Computed values

compound  space group  functional  result  experiment
NaCl-type ZrB  -  DFT-r2SCAN  crystal density 5.72 g/cc; cohesion energy 6.36 eV/atom; density of states at the Fermi energy 0.552 per eV per atom  density 6.48 g/cm³ (cubic, theoretical density)
SrCdGa  C2/m, #12  DFT-r2SCAN  crystal density 5.71 g/cc; energy above the lowest-energy combination of other phases 25 meV atom⁻¹; cohesion energy 2.37 eV/atom; density of states at the Fermi energy 0.44 per eV per atom  -